| formula | symmetry | system | functional | closest lead–arsenic distance, charge state +1 [Å] | distance of the Pb atom from the lattice site, charge +1 [Å] | closest lead–arsenic distance, charge state 0 [Å] | distance of the Pb atom from the lattice site, charge 0 [Å] | closest lead–arsenic distance, charge state -1 [Å] | distance of the Pb atom from the lattice site, charge -1 [Å] |
|---|---|---|---|---|---|---|---|---|---|
| Al8As7Sb | F-43m | Pb substitutional on Al, ordered-alloy host, Wyckoff position 16e, coordinated by 4 As atoms (mean bond length 2.48 Å) | HSE06 | 2.67 | 0.05 | 2.75 | 0.03 | 2.81 | 0.38 |